DFT results

vacancy-compensated Fe-doped Pca2₁ ZrO₂, Fe on 12.5% of cation sites and vacancies on 3.12% of O sites, no applied stress, random alloy modelled by one Zr₂₈Fe₄O₆₂ SQS, single-domain, axis convention: 1 the longest axis, 3 parallel to P on the fluorite-referenced branch / r2SCAN+rVV10 (remark: not checked against measurements) / C44: 67 GPa / C55: 56 GPa / C66: 81 GPa
polar orthorhombic (Pca21) Hf0.5Zr0.5O2 with Ti on 12.5% of the cation sites, (111) film at 0% biaxial strain, one quasi-random Hf14Zr14Ti4O64 cell, single domain, axis 1 the long one and 3 along the polarization as counted from fluorite / PBEsol (remark: not checked against measurements) / C44: 80 GPa / C55: 74 GPa / C66: 118 GPa
vacancy-compensated Ba-doped Pca2₁ Hf₀.₅Zr₀.₅O₂, Ba on 3.12% of cation sites and vacancies on 1.56% of O sites, Zr₁₆Hf₁₅BaO₆₃ SQS (one configuration), (001) film, in-plane strain -2% biaxial, single domain, long axis labelled 1, polarization axis labelled 3 with its sense taken from the fluorite parent / PBEsol (remark: not checked against measurements) / C44: 87 GPa / C55: 91 GPa / C66: 129 GPa
polar orthorhombic (Pca21) HfO2 with Sn on 25% of the cation sites, stress-free, one quasi-random Hf24Sn8O64 cell, single domain, axis 1 the long one and 3 along the polarization as counted from fluorite / LDA (remark: not checked against measurements) / C44: 93 GPa / C55: 79 GPa / C66: 129 GPa
polar orthorhombic (Pca21) HfO2 with La on 6.25% of the cation sites and compensating vacancies on 1.56% of the O sites, (111) film at +2% biaxial strain, one quasi-random Hf30La2O63 cell, single domain, axis 1 the long one and 3 along the polarization as counted from fluorite / r2SCAN+rVV10 (remark: not checked against measurements) / C44: 82 GPa / C55: 62 GPa / C66: 101 GPa
polar orthorhombic (Pca21) HfO2 with Ti on 12.5% of the cation sites, stress-free, one quasi-random Hf28Ti4O64 cell, single domain, axis 1 the long one and 3 along the polarization as counted from fluorite / LDA (remark: not checked against measurements) / C44: 91 GPa / C55: 95 GPa / C66: 139 GPa
polar orthorhombic (Pca21) HfO2 with Ce on 12.5% of the cation sites, with the dopants filling adjacent cation planes in turn, normal to the polar phase's c axis, stress-free, Hf28Ce4O64 cell, single domain, axis 1 the long one and 3 along the polarization as counted from fluorite / r2SCAN+rVV10 (remark: not checked against measurements) / C44: 92 GPa / C55: 85 GPa / C66: 125 GPa
polar Pca2₁ phase of ZrO₂ with 3.12 cat.% Lu and 3.12 cat.% Nb, no applied stress, random alloy modelled by one Zr₃₀LuNbO₆₄ SQS, single-domain, axis convention: 1 the longest axis, 3 parallel to P on the fluorite-referenced branch / r2SCAN+rVV10 (remark: not checked against measurements) / C44: 87 GPa / C55: 89 GPa / C66: 125 GPa
polar orthorhombic (Pca21) ZrO2 with Y on 12.5% of the cation sites and compensating vacancies on 3.12% of the O sites, stress-free, one quasi-random Zr28Y4O62 cell, single domain, axis 1 the long one and 3 along the polarization as counted from fluorite / r2SCAN (remark: not checked against measurements; a more distorted form of the stress-free polar phase is lower) / C44: 70 GPa / C55: 64 GPa / C66: 96 GPa
polar Pca2₁ phase of ZrO₂ with 9.38 cat.% Sc and 9.38 cat.% V, no applied stress, random alloy modelled by one Zr₂₆Sc₃V₃O₆₄ SQS, single-domain, axis convention: 1 the longest axis, 3 parallel to P on the fluorite-referenced branch / HSE06 (remark: not checked against measurements) / C44: 70 GPa / C55: 34 GPa / C66: 46 GPa
polar orthorhombic (Pca21) Hf0.5Zr0.5O2 with Ga on 12.5% of the cation sites and Ta on 12.5% of the cation sites, stress-free, one quasi-random Hf12Zr12Ga4Ta4O64 cell, single domain, axis 1 the long one and 3 along the polarization as counted from fluorite / HSE06 (remark: not checked against measurements; the polar phase is strongly distorted) / C44: 74 GPa / C55: 17 GPa / C66: 69 GPa
polar orthorhombic Hf₀.₅Zr₀.₅O₂ with C substituting for 3.12% of the cations, no applied stress, random alloy modelled by one Zr₁₆Hf₁₅CO₆₄ SQS, single-domain, axis convention: 1 the longest axis, 3 parallel to P on the fluorite-referenced branch / PBEsol (remark: not checked against measurements) / C44: 79 GPa / C55: 81 GPa / C66: 114 GPa
vacancy-compensated La-doped Pca2₁ ZrO₂, La on 6.25% of cation sites and vacancies on 1.56% of O sites, Zr₃₀La₂O₆₃ SQS (one configuration), (001) film, in-plane strain +1% biaxial, single domain, long axis labelled 1, polarization axis labelled 3 with its sense taken from the fluorite parent / PBEsol (remark: not checked against measurements) / C44: 75 GPa / C55: 64 GPa / C66: 92 GPa
vacancy-compensated Al-doped Pca2₁ HfO₂, Al on 18.8% of cation sites and vacancies on 4.69% of O sites, no applied stress, random alloy modelled by one Hf₂₆Al₆O₆₁ SQS, single-domain, axis convention: 1 the longest axis, 3 parallel to P on the fluorite-referenced branch / PBEsol (remark: not checked against measurements; the polar phase is strongly distorted) / C44: 56 GPa / C55: 18 GPa / C66: 80 GPa
polar orthorhombic (Pca21) ZrO2 with Be on 3.12% of the cation sites and compensating vacancies on 1.56% of the O sites, (111) film at +2% biaxial strain, one quasi-random Zr31BeO63 cell, single domain, axis 1 the long one and 3 along the polarization as counted from fluorite / LDA (remark: not checked against measurements) / C44: 71 GPa / C55: 51 GPa / C66: 89 GPa
vacancy-compensated Pr-doped Pca2₁ ZrO₂, Pr on 6.25% of cation sites and vacancies on 1.56% of O sites, no applied stress, random alloy modelled by one Zr₃₀Pr₂O₆₃ SQS, single-domain, axis convention: 1 the longest axis, 3 parallel to P on the fluorite-referenced branch / r2SCAN (remark: not checked against measurements) / C44: 80 GPa / C55: 70 GPa / C66: 103 GPa